compound  case  functional  remark  segregation energy from its most stable site in bulk Ru (negative if bound) (most stable site) [eV]
tin at a Σ7 (0001) twist boundary in hexagonal close-packed ruthenium  solute concentration per unit boundary area: 0.75 nm⁻²  RPBE  the same calculation in r2SCAN missed its lab check  -0.72